Computed values

Crystal  Method  Remark  Length of the longest Mo-O bond within the adsorbed species [Å]  O–H bond distance in the adsorbate [Å]
MoO(OH)Cl2 adsorbate on the Si termination of hexagonal MoSi2(10-11)  rev-vdW-DF2  some starts fell apart, so it may be short-lived  2.19  0.98
surface-bound MoO(OH)Cl2 on silicon-terminated Mo3Si(110)  rev-vdW-DF2  -  2.15  0.99